Crystal  Case  Method  Remark  Layer-9-to-layer-6 segregation energy, negative values favour segregation [eV]
clean Si(001)-2×1  neutral C atom on Si's site, 2.36 nm² cell  rev-vdW-DF2//r2SCAN+rVV10  r2SCAN+rVV10 missed its lab check  -0.05